crystal, space group, case, functional, remark, axial ¹⁸³W hyperfine coupling b (A∥ = a + 2b) [MHz]
HfO2, Pca21, "W on Hf's site, charge 0, spin 1, about C1 symmetry, nucleus: W with 7 O at 2.04 to 2.25 Å, part of the defect and with the most spin", PBEsol on HSE06 geometries, "transition-metal guests' couplings missed their lab check; the electron may be partly the host's own; the orbital term is left out, and may be large; the isotropic part lacks core polarization", 8.75
HfZrO4, Pc, "F on O's site next to W on Hf's site, polar orthorhombic phase, Hf and Zr in alternate (001) planes, charge -1, spin 1, on the O site with 2 Hf and 1 Zr at a mean 2.11 Å, about C1 symmetry, nucleus: W with 5 O at 2.05 to 2.25 Å, 1 F at 2.32 Å and 1 Zr at 2.81 Å, part of the defect and with the most spin", PBEsol on HSE06 geometries, "transition-metal guests' couplings missed their lab check; the orbital term is left out, and may be large; the isotropic part lacks core polarization", 7.88